Simulation summary

ωB97M-V//ωB97X-D3(BJ) run on gaseous HfCl3(NH3), name: amminetrichlorohafnium finished: Hf(5d) character of the hole left by vertical ionisation = 63 %, Hf(6s) character of the hole left by vertical ionisation = 22 %, Cl(3p) character of the hole left by vertical ionisation = 4 %, ionized-orbital character not attributable to occupied free-atom shells (vertical ionization) = 8 %, r_rms (ionized orbital, vertical ionization) = 1.7 Å
ωB97M-V//ωB97X-D3(BJ) run on gaseous HfCl(NH3), name: amminechlorohafnium (remark: spin-contaminated) finished: Hf(5d) character of the hole left by vertical ionisation = 86 %, Hf(6s) character of the hole left by vertical ionisation = 6 %, ionized-orbital character not attributable to occupied free-atom shells (vertical ionization) = 8 %, r_rms (ionized orbital, vertical ionization) = 1.5 Å
ωB97M-V//ωB97X-D3(BJ) run on gaseous Hf(NEt2), name: (diethylamido)hafnium finished: Hf(5d) character of the hole left by vertical ionisation = 89 %, ionized-orbital character not attributable to occupied free-atom shells (vertical ionization) = 8 %, r_rms (ionized orbital, vertical ionization) = 1.4 Å